compound, symmetry, system, functional, vacancy-induced change in total magnetic moment [Bohr magnetons]
Ni2SiO4, Pnma, neutral vacancy on the O sublattice, r2SCAN+U, 0.00